Calculated properties

HSE06 hybrid DFT run on 4H-SiC, (O_C + P_Si) complex, 4H polytype, charge +2, spin 1/2, on the hexagonal site of C and the quasi-cubic site of Si, about Cs symmetry, nucleus: Si with 4 C at 1.86 to 1.91 Å, 2.9 Å from the atom with the most spin, mean of 2 alike (remark: the isotropic part lacks core polarization) finished: weakest principal silicon-29 hyperfine coupling = -34.5 MHz, ²⁹Si A-tensor principal component of second-largest magnitude = -35.3 MHz, silicon-29 hyperfine interaction along the principal axis of strongest coupling = -47.5 MHz
HSE06+D3(BJ)//r2SCAN+rVV10 run on cluster of 4 Cu atoms on Si(111) with each top Si atom bonded to one CH3, most favorable adsorption geometry found, cluster unreacted with the surface (remark: the same calculation in r2SCAN+rVV10 missed its lab check; an atom lies within the surface; includes the cost of raising sunken adatoms to the surface) finished: cluster binding energy per atom vs. separated adatoms on the surface (positive = bound) = -0.23 eV